Computed values

According to optB88-vdW//rev-vdW-DF2, I transfer to the surface (SiH₂I₂* → SiH₂I* + I*) on the Si-terminated TaSi₂(101̄2) slab with a preadsorbed Cl layer of 9.2 atoms nm⁻² (surface cell area 1.53 nm²) (remark: not checked against measurements; the surface itself rearranges; the layer rearranges into a lower form than its reference; it may split as it lands; the layer rearranges into a higher form than its reference, and a lower one may exist; the layer has a lower arrangement that the search missed; may include a further rebuilding of the surface; the layer is metastable) has a surface reaction energy ΔE, each adsorbate in its own cell of 1.01 eV.
At the PBEsol on HSE06 geometries level, a defect pair of a B atom occupying an Al lattice site and a Mg atom occupying an Al lattice site in wurtzite aluminum nitride (space group P6₃mc) (charge +1, spin 1, about Cs symmetry, nucleus: Al with 4 N at 1.87 to 1.92 Å, 1.92 Å from the atom with the most spin) (remark: the isotropic part lacks core polarization) shows a ²⁷Al Fermi contact coupling A_iso of -10.4 MHz and a ²⁷Al dipolar hyperfine coupling b (A∥ = a_iso + 2b) of 0.53 MHz.
At the r2SCAN level, Fe on Ga's site next to Ge on Ga's site in beta-Ga2O3 (space group C2/m) (in its lowest form at each charge) (remark: the pair may not be bound; the supercell may bias an open shell's anisotropy; not checked against measurements) shows a minimum principal component of the elastic dipole tensor, charge state +2, Fermi level at the valence band maximum (positive for expansion) of -3.8 eV, a second-largest principal value of the elastic dipole tensor Pij at q = +2 with the Fermi level at the valence band edge (positive sign for expansion) of -3.1 eV and a maximum eigenvalue of the elastic dipole tensor Pij for q = +2 and EF = E_VBM (positive = expansive) of 2.5 eV.
According to r²SCAN+rVV10, initially bare GaAs(110), after adsorbing 6.7 HBr per nm² (1.35 nm² cell) (remark: a rebuilt layer, which a real surface needn't reach; from a provisional projection) has an average ICOHP of the intact As–Ga back bonds before surface modification (lifted surface As bonded to 2 added H) of -5.55 eV and a mean ICOHP of unbroken As–Ga backbonds after surface modification (lifted surface As bound to 2 added H) of -4.79 eV.
According to PBEsol on r²SCAN+rVV10 geometries, perovskite BaTiO3 with 1 Al for Ti and 1 Nb for Ti in 8 formula units (lowest arrangement found, stress-free, space group Cm, pseudocubic axes a ≤ b ≤ c) (remark: not checked against measurements) has an average a-axis dynamical effective charge of oxygen of -3.01 e, a bb component of the Born effective charge tensor averaged over O sites of -3.01 e and a mean Born effective charge Z*cc of O of -2.94 e.
At the rev-vdW-DF2//r²SCAN+rVV10 level, the etch step *MgCl + HCl(g) → *MgCl-Cl + H (on 1 O) (HCl splitting its H-Cl bond; once the site has reacted with 1 HCl) on clean MgO(100) (1.41 nm² surface cell) (remark: not checked against measurements) shows an adsorption energy of the pre-reaction complex (negative if exothermic) of -0.68 eV.
At the r2SCAN level, interstitial hydrogen near the interfaces of Si₃N₄ with the two polar faces of GaN (in the GaN layer, 2.3 Å from its Ga-polar (0001) boundary with Si₃N₄ (interface 1), +1 state bonded to 1 N, -1 state to 2 Ga) (remark: one site in one model; one charge is only metastable; the same calculation in HSE06 missed its lab check) shows a (+1/0) charge transition level above the VBM of GaN of 3.07 eV.
At the binary-encounter-Bethe (BEB) theory on G0W0 levels//ωB97X-D3(BJ) level, gaseous GaCl2(NSi2H6) (name: dichloro(disilylamido)gallium) (remark: not checked against measurements) shows a total electron-impact ionization cross section at 12 eV of 0.193 Å², a total electron-impact ionization cross section at 15 eV of 2.61 Å², a total electron-impact ionization cross section at 20 eV of 7.54 Å², a total electron-impact ionization cross section at 30 eV of 14.0 Å², a total electron-impact ionization cross section at 50 eV of 18.7 Å² and a total electron-impact ionization cross section at 70 eV of 19.4 Å².
At the PBEsol level, a single Pt adatom at an A step (with a square microfacet) of Rh(111) shows a minimum Rh distance at the step's foot of 2.56 Å, a net Bader charge at the bottom of the step of -0.26 e and a magnitude of the Hirshfeld spin moment at the step's foot of 0.00 Bohr magnetons.
At the PBEsol level, wurtzite GaN co-doped with Mg (12.5% of cation sites) and Sn (12.5% of cation sites) (stress-free, Ga₃₆Mg₆Sn₆N₄₈ SQS supercell, one configuration) (remark: the same calculation in r2SCAN+rVV10 missed its lab check) shows a basal-plane high-frequency permittivity ε∞,11, 3 ∥ c of 6.28 and an ε∞ parallel to c of 6.58.
At the HSE06 level, a defect pair of a N atom occupying an O lattice site and a Sr atom occupying a Hf lattice site in ferroelectric orthorhombic hafnia (charge 0, spin 1/2, on the O site with 3 Hf at a mean 2.10 Å, about C1 symmetry, nucleus: O with 3 Hf at 1.99 to 2.18 Å, 2.72 Å from the atom with the most spin) (remark: the electron may be partly the host's own) shows a Np↑ − Np↓ in the atom's PAW sphere of 0.014 electrons.
At the B3LYP-D4/C-PCM level, the attack of two HF on the Si–N bond of Si(OSiH₃)₂(NH₂)–NHSiH₃ (SiON cluster model) in water (3 extra explicit H2O, [preassociated etchant] = 1 M, associative mechanism) (remark: this method missed its lab check; probably overstates the barrier, as another protonated group would leave first; rough, as its top isn't a saddle; ωB97M-V's Si-N barriers are far below those from measured etch rates) shows a free energy rise between the two structures that determine the ωB97M-V barrier (25 °C) of 3.1 kJ/mol.
According to r²SCAN+rVV10//rev-vdW-DF2, Cl on tetragonal MoSi₂(112), Si-terminated and precovered with 2.4 (CH₃)₃CN fragments/nm² (surface cell area 1.65 nm²) (remark: the same calculation in rev-vdW-DF2 missed its lab check on clean surfaces; the clean surface's cell may differ in width) has an adsorption energy difference from the bare surface (positive if weaker) of 0.04 eV.
According to r²SCAN with semicore states, a Ga atom (bonded to 5 O at 1.90 to 1.98 Å) in amorphous Ga-Zn oxide (Ga:Zn = 5:1) (defect-free, quenched sample 3) (remark: such values missed their lab check; a learned potential made the glass) has a ⁷¹Ga quadrupole coupling C_Q (eQV_zz/h) of -14.9 MHz.
At the r²SCAN on r²SCAN+rVV10 geometries level, a surface Zn atom (bonded to 3 O, and to O of the adsorbate; level with the adsorbate-free surface's top heavy atom) beside intact adsorbed MoO2Cl2 on bare wurtzite ZnO(10-10) (coverage 0.75 per nm²) (remark: partly dissociated, with a bond stretched by over 18%; at best metastable, as a reacted form is lower) shows a Bader charge on Zn in the ground state of 1.31 e and a Zn Bader charge (core-hole state, incl. hole charge) of 1.90 e.
At the rev-vdW-DF2 level, an ordered monolayer of the thiol C11H22S (R-SH → RS* + ½ H2, R = undec-10-enyl) on bare Ir(111) (4.49 molecules per nm², 2 per cell) (remark: not checked against measurements; a thicker slab probably binds a little more strongly) shows an average reaction energy per adsorbate (uncoated surface and gas as reference, negative = favourable) of -2.57 eV and an area-normalized reaction energy with respect to the uncoated substrate and the vapor (negative values favorable) of -11.5 eV/nm².